Computed values

DFT (r2SCAN) run on a-InGaZnO4 model prepared by cooling at 270 K/ps, O atom (bonded to 2 In and 2 Zn; 3.52 Å from the defect) at interstitial H (charge -1; as a hydroxyl; nearest metals Zn at 2.5 Å, Ga at 2.6 Å, Zn at 2.6 Å, Ga at 2.8 Å and In at 2.8 Å) (remark: not checked against measurements; a learned potential made the glass; it may ionize in a larger cell; metals trap two of the electrons, and in HSE06 such forms are almost never as stable as charge +1; without the cell's charged background, about 0.2 eV higher per unit of positive charge; with the core hole its sign may differ) finished: initial-state O 1s binding-energy shift (relative to its element's mean in the defect-free film) = -0.13 eV, initial-state O 1s binding-energy shift (relative to the same atom without the defect) = 0.11 eV
DFT (r2SCAN) run on amorphous In-Ga-Zn oxide (In:Ga:Zn = 3:1:2), O atom (bonded to 2 In and 1 Zn; to 2 In, 1 Ga and 1 Zn without the defect; 2.34 Å from the defect) at an O vacancy holding one H (charge -1; as H on metal; the missing O was bonded to 3 In and 1 Zn; nearest metals Zn at 1.7 Å, In at 2.1 Å, In at 2.4 Å, In at 2.5 Å and In at 3.5 Å) (remark: not checked against measurements; a learned potential made the glass; it may ionize in a larger cell; metals trap two of the electrons, and in HSE06 such forms are almost never as stable as charge +1; without the cell's charged background, about 0.2 eV higher per unit of positive charge; with the core hole its sign may differ) finished: initial-state O 1s binding-energy shift (relative to its element's mean in the defect-free film) = -0.20 eV, initial-state O 1s binding-energy shift (relative to the same atom without the defect) = -0.17 eV
DFT (r2SCAN) run on amorphous In-Ga-Zn oxide (In:Ga:Zn = 1:3:2), O atom (bonded to 3 Ga and 1 Zn; to 3 Ga without the defect; 3.72 Å from the defect) at interstitial H (charge -1; as a hydroxyl; nearest metals Zn at 2.2 Å, Ga at 2.5 Å, Ga at 2.7 Å, In at 2.8 Å and Ga at 3.0 Å) (remark: not checked against measurements; a learned potential made the glass; it may ionize in a larger cell; metals trap two of the electrons, and in HSE06 such forms are almost never as stable as charge +1; includes a lasting rearrangement of the glass; without the cell's charged background, about 0.2 eV higher per unit of positive charge; with the core hole its sign may differ) finished: initial-state O 1s binding-energy shift (relative to its element's mean in the defect-free film) = 0.71 eV, initial-state O 1s binding-energy shift (relative to the same atom without the defect) = 0.17 eV